Within r²SCAN, RbAgCl₃ (C2/c, #15) is found to have an average distance d_avg from Rb to the 8 nearest atoms of 3.380 Å.